Simulation summary

With HSE06 hybrid DFT, we obtain for W at an interstitial site in monoclinic HfO2 in P21/c, #14 (remark: a lower state may be missing; this method missed its lab check on levels) a zero-phonon line energy E_ZPL for capture of a hole by the defect with charge +2 of 3.14 eV, a lattice relaxation energy for hole capture by the +2 charge state of 0.89 eV, an avg. phonon energy (h⁺ capture at q = +2) of 59 meV, a lower limit on the Huang–Rhys factor for hole capture by a center of charge +2 of 15.2, a classical barrier ΔEb for non-radiative hole capture in the +2 charge state of 1.42 eV and a peak photon energy emitted if hole capture by the +2 charge state is radiative of 2.25 eV.

With DD-RSH-CAM, we obtain for a Ru substitutional on B in c-BN a zero-phonon line energy E_ZPL for capture of a hole by the defect with charge 0 of 3.72 eV, a lattice relaxation energy for hole capture by the 0 charge state of 0.64 eV, an avg. phonon energy (h⁺ capture at q = 0) of 117 meV, a lower limit on the Huang–Rhys factor for hole capture by a center of charge 0 of 5.5, a classical barrier ΔEb for non-radiative hole capture in the 0 charge state of 3.70 eV and a peak photon energy emitted if hole capture by the 0 charge state is radiative of 3.08 eV.

With DD-RSH-CAM, we obtain for a Li substitutional on Mg in sellaite (MgF2) (remark: a lower state may be missing; this method missed its lab check on levels) a zero-phonon line (ZPL) for electron capture at q = 0 of 9.72 eV, a lattice relaxation energy for electron capture by the 0 charge state of 2.58 eV, a mean phonon energy Eph for capture of an electron by the 0 charge state of 50 meV, a lower-bound Huang-Rhys factor for capture of an electron by the defect with charge 0 of 52.0, a classical electron capture barrier ΔEb (initial charge 0) of 4.94 eV and a photoluminescence peak energy for radiative recombination of a conduction-band electron with the defect in charge state 0 of 7.14 eV.

With r2SCAN with HSE06 band edges, we obtain for Mn at an interstitial site in anatase TiO2 (remark: a lower state may be missing) a zero-phonon line (ZPL) for electron capture at q = +4 of 2.00 eV, a lattice relaxation energy for electron capture by the +4 charge state of 1.17 eV, a mean phonon energy Eph for capture of an electron by the +4 charge state of 66 meV, a lower-bound Huang-Rhys factor for capture of an electron by the defect with charge +4 of 17.7, a classical electron capture barrier ΔEb (initial charge +4) of 0.15 eV and a PL band width W(300 K) for electron capture by the +4 state of 0.71 eV.